Within rVV10, InGaSTe (P-3m1) (-0.5% biaxial strain in the (0001) plane) is found to have a calculated band gap E$_g$ of 0.0 eV.